DFT results

## C26H22Cu3N8O10 (P-1)
r2SCAN+rVV10 results
mean Bader charge (Cu): 0.97 e
mean Bader charge (C): 0.59 e
mean Bader charge (O): -1.24 e
mean Bader charge (N): -1.31 e
mean Bader charge (H): 0.21 e

## Cr2RhIr (Pmm2)
r2SCAN meta-GGA results
mean Bader basin volume (Cr): 9.8 Å³
mean Bader basin volume (Rh): 16.2 Å³
mean Bader basin volume (Ir): 18.2 Å³